Q: What does r2SCAN meta-GGA give for tetragonal PtB (P4/nmm, No. 129) (remark: doubtful: the k-mesh, or the interpolation on it, may be too coarse)?
A: The mean Fermi velocity ⟨vF⟩ is 4.729 10⁵ m/s.

Q: What does DFT (PBEsol) give for orthorhombic TaGa (Cmmm, No. 65)?
A: The mean Fermi velocity ⟨vF⟩ is 5.641 10⁵ m/s, the intraband plasma frequency ωp (isotropic average) is 5.434 eV and the ρ0λ averaged over transport directions is 12.29 10⁻¹⁶ Ω m².

Q: What does AM05 give for orthorhombic TaAl (Cmcm, No. 63) (remark: doubtful)?
A: The mean Fermi velocity ⟨vF⟩ is 4.877 10⁵ m/s.

Q: What does DFT-LDA give for tetragonal RuLiZn₂ (P4/mmm, No. 123) (remark: doubtful)?
A: The mean Fermi velocity ⟨vF⟩ is 5.158 10⁵ m/s.

Q: What does vdW-DF give for orthorhombic CaLuGaSi (Amm2, No. 38) (remark: doubtful)?
A: The mean Fermi velocity ⟨vF⟩ is 3.093 10⁵ m/s.

Q: What does DFT (PBEsol) give for tetragonal Y₂CuNi (P4/mmm, No. 123) (remark: doubtful)?
A: The mean Fermi velocity ⟨vF⟩ is 5.083 10⁵ m/s.

Q: What does BEEF-vdW give for tetragonal PtCd₃ (P4/mmm, No. 123) (using the PtAu₃ cell parameters) (remark: doubtful)?
A: The mean Fermi velocity ⟨vF⟩ is 8.719 10⁵ m/s.

Task: estimate the vdW-DF-cx result for tetragonal BaCa₂Al (P4/mmm, No. 123) (using the BaCa₂Mg cell parameters).
Answer: mean Fermi velocity ⟨vF⟩ 3.069 10⁵ m/s

Task: estimate the rSCAN result for alpha-Ta₂C (P-3m1, No. 164) (sheared by +2.4% between the [11-20] and [1-100] axes) (remark: doubtful).
Answer: mean Fermi velocity ⟨vF⟩ 4.456 10⁵ m/s

Task: estimate the HSE06 hybrid DFT result for orthorhombic InAuSb₂ (Cmmm, No. 65) (remark: doubtful).
Answer: mean Fermi velocity ⟨vF⟩ 7.682 10⁵ m/s

Q: What does DFT (PBEsol) give for cubic ScZrRuIr (F-43m, No. 216) (remark: doubtful)?
A: The mean Fermi velocity ⟨vF⟩ is 3.566 10⁵ m/s.

Q: What does rVV10 give for 1T-SiTe₂ (P-3m1, No. 164) (under uniaxial strain of +2% in the [11-20] direction, other dimensions fixed)?
A: The mean Fermi velocity ⟨vF⟩ is 4.624 10⁵ m/s, the strain energy is 2.544 meV atom⁻¹ and the stress along the uniaxial loading direction (positive for tension) is 1.317 GPa.

Task: estimate the DFT (PBEsol) result for hexagonal SrPdGa (P-6m2, No. 187) (remark: doubtful).
Answer: mean Fermi velocity ⟨vF⟩ 5.259 10⁵ m/s

Q: What does TPSS give for LaScCu2 (Fm-3m) (remark: doubtful)?
A: The mean Fermi velocity ⟨vF⟩ is 2.856 10⁵ m/s.

Task: estimate the r²SCAN+SOC result for orthorhombic NbAu (Pmma, No. 51) (remark: doubtful).
Answer: mean Fermi velocity ⟨vF⟩ 4.270 10⁵ m/s

Task: estimate the DFT (PBEsol) result for orthorhombic LuCoC₂ (Amm2, No. 38) (sheared by +1.5% between the [001] and [010] axes) (remark: doubtful).
Answer: mean Fermi velocity ⟨vF⟩ 2.512 10⁵ m/s